CIn₂La₆ [#225], neutral native indium interstitial (Inᵢ), 36-atom cell by r²SCAN => largest displacement of a host atom 1.323 Å
Au₂In₂Sn [#164], lithium on the gold site (LiAu), 1 in 12 by HSE06 (remark: doubtful: it includes the strain energy of another functional's geometry) => substitution energy E_sub -0.32 eV
YTaIr2Sb2 [Pmn21] by r²SCAN => computed bandgap energy 1.04 eV
MgRhZn, (001)-cut slab, about 14 Å thick (on the ordered crystal's own axes), with In for the outermost Mg by HSE06 (remark: doubtful) => workfunction 4.11 eV
BCdLiO₃ [#2], (0 0 1) surface, 5.5 Å film by r²SCAN+D4 => E_vac − E_CBM 2.81 eV
As₂AuIn [#12], (0 1 0) surface, 3.7 Å film by PBEsol => surface energy σ 0.53 J m⁻²
Ga₂NTi₆ [#123], neutral vacancy on the nitrogen sublattice (VN), 36-atom cell, from the pure elements by HSE06 (remark: doubtful: it includes the strain energy of another functional's geometry) => E_f 3.87 eV
Ag5Al [P4/mmm], neutral Al-on-Ag antisite (site 3 of 3), 24-atom cell, Ag-rich by r²SCAN => E_f -0.09 eV
BiInMgSn [#99], (1 1 0) surface, 9.7 Å film by HSE06 => computed bandgap energy 0.00 eV
NiAu2Zn3 [P4/mmm] by r²SCAN+rVV10 => electronic density of states near the Fermi level (within about 0.2 eV) 0.332 states/eV per atom
NdAlGe2 [P-3m1] by HSE12 (remark: doubtful: it relaxed to a cell whose proportions differ from the given one's by over 8%) => electronic density of states near the Fermi level (within about 0.4 eV) 0.364 states/eV per atom, spin polarisation near the Fermi level 82.07 %, largest single-site spin moment (m_max) 3.754 μ_B
AcZn2VN4 [I-42m], neutral Zn-on-N antisite, 32-atom cell by r²SCAN0 => computed ε(lowest unoccupied) − ε(highest occupied) 1.401 eV, net spin magnetisation per cell 1 μ_B, largest single-site spin moment (m_max) 0.694 μ_B